DFT results

RhCl(CO) adsorbed on Rh(211) precovered with 5.6 CO per nm², 1.07 nm² cell by rev-vdW-DF2 (remark: this method missed its lab check on clean surfaces; an adsorbed state may be short-lived) → reaction energy of formation from solid rhodium and the gases CH4, H2O, HCl and H2 0.27 eV, change in adsorption energy relative to the clean surface (positive = weaker binding) 0.71 eV
an O vacancy holding one H in amorphous InGaZnO4, mean over 3 sites with 1 Ga + 2 Zn around the site, Fermi level at the conduction band minimum, against ½O2 and ½H2 by HSE06 (remark: a learned potential made the glass; not checked against measurements; some of its traps are shallow in r2SCAN, and may ionise in a larger cell) → defect formation energy E^f[X^q] for q = -1 4.45 eV
interstitial H near the interface of SiO2 on Si0.5Ge0.5(001) strained to Si, 5.6 Å into the amorphous SiO2 from interface 1, bonded to 1 O at charge +1, bonded to 1 Si at charge -1, Fermi level at the VBM of Si0.5Ge0.5, against H2 molecules by HISS (remark: one site in one model; not checked against measurements) → E^f (q = +1) 1.28 eV, E^f (q = 0) 2.44 eV
CH3C(CH)CHC(CH3)CH2O on the (10-11) surface of ruthenium by RPBE//rev-vdW-DF2 (remark: the same calculation in rev-vdW-DF2 missed its lab check) → formation energy (gas-phase references: CH4, H2O, H2) 7.55 eV
CCCHCCO on the (111) surface of copper by rev-vdW-DF2 (remark: this method missed its lab check) → formation energy (gas-phase references: CH4, H2O, H2) 9.30 eV
O-vacancy defect in an a-In-Zn-O film composition of In:Zn = 1:1 (atomic), averaged over sites, EF = CBM, ½O2 reference by HSE06 (relaxed in HSE06) (remark: a learned potential made the glass; not checked against measurements; some of its traps are shallow in r2SCAN, and may ionise in a larger cell) → defect formation energy E^f[X^q] for q = 0 3.13 eV
fluorine interstitial defect in a-In-Ga-O, In/Ga = 1/2, fluoride site at q = -1, bond lengths F–Ga 1.99 Å, F–In 2.17 and 2.26 Å, Fermi level at the CBM, relative to ½F2 by HSE06 (relaxed in HSE06) (remark: a learned potential made the glass; not checked against measurements; one site in one model) → defect formation energy E^f[X^q] for q = -1 -3.01 eV
N vacancy close to the Si3N4/Al0.25Ga0.75N interface for the two polar orientations of Al0.25Ga0.75N, Si3N4/Al0.25Ga0.75N interface #2 (N-polar, (000-1)), 5.3 Å on the amorphous Si3N4 side, bonded to 3 Si, EF at the valence-band top of Al0.25Ga0.75N, N2 molecules as reference by HSE06 (remark: one site in one model; includes a wider rearrangement of the stack; not converged with the cell's size; not checked against measurements) → E^f (q = +3) -5.63 eV
B2 on Si-terminated tetragonal MoSi2(112) by optB88-vdW//rev-vdW-DF2 (remark: the same calculation in rev-vdW-DF2 missed its lab check) → formation energy (reference species: BH3(g), H2(g)) -0.91 eV
Al(CH3)3Br adsorbed on Mo(110) by optB88-vdW//rev-vdW-DF2 (remark: the same calculation in rev-vdW-DF2 missed its lab check; an adsorbate has partly split; a pose with a barely broken bond is lower; some starts fell apart, so it may be short-lived) → E_form using solid Al and HBr, CH4 and H2 gases as references -1.26 eV
HCO on the Al-terminated (100) surface of RuAl by rev-vdW-DF2 (remark: this method missed its lab check) → formation energy (gas-phase references: CH4, H2O, H2) 1.21 eV
fluorine interstitial (F_i) in a-In-Ga-Zn-O with In:Ga:Zn = 2:2:1, fluoride site at q = -1, bond lengths F–Zn 2.09 Å, F–In 2.27 and 2.32 Å, Fermi level at the CBM, relative to ½F2 by DD-PBE0 (remark: a learned potential made the glass; not checked against measurements; one site in one model) → defect formation energy E^f[X^q] for q = -1 -3.77 eV
CH3CO on the (211) surface of iridium by rev-vdW-DF2 (remark: this method missed its lab check) → formation energy (gas-phase references: CH4, H2O, H2) 0.84 eV
MeCp adsorbed on Pt(111) by RPBE//rev-vdW-DF2 (remark: the same calculation in rev-vdW-DF2 missed its lab check) → formation energy (reference species: CH4(g), H2(g)) 6.71 eV
missing O atom near the interface of amorphous Al2O3 with amorphous SiO2, 2.1 Å into the amorphous Al2O3 from interface 1, site bonded to 3 Al, EF at the VBM of amorphous Al2O3, vs. O2 molecules by HISS (remark: one site in one model; an unsure charge correction; a lower structure may be missing; not checked against measurements) → E^f (q = +2) -2.45 eV
TiCp(NH)Cl adsorbed on N/Ti-terminated TiN(100) by optB88-vdW//rev-vdW-DF2 (remark: the same calculation in rev-vdW-DF2 missed its lab check) → reaction energy of formation from solid titanium and the gases CH4, HCl, NH3 and H2 0.67 eV